Calculated properties

compound, symmetry, system, expt., theory, theoretical smallest valence-to-conduction band gap at the same k-point [eV]
SnSSe, P3m1, +0.8% isotropic strain within the (0001) plane, -, r2SCANh, 1.556
cubic potassium antimonide, Fm-3m, -, "band gap 1.4 eV (cubic, p-type photocathode)", GW (G0W0@PBEsol), 1.555